PBEsol run on NbW6MoPt4 (space group Pm) finished: shortest Pt nearest-neighbour distance = 2.637 Å, longest Pt bond length in the first coordination shell = 3.031 Å
PBE run on TiPt3Si3Ge (space group Pm) finished: shortest Pt nearest-neighbour distance = 2.419 Å, longest Pt bond length in the first coordination shell = 2.939 Å
r2SCAN run on Pt3PdGe2Si2 (space group Pm) finished: shortest Pt nearest-neighbour distance = 2.395 Å, longest Pt bond length in the first coordination shell = 3.110 Å
r2SCAN run on Pt2Pd2GeSi3 (space group Pm) finished: shortest Pt nearest-neighbour distance = 2.422 Å, longest Pt bond length in the first coordination shell = 3.005 Å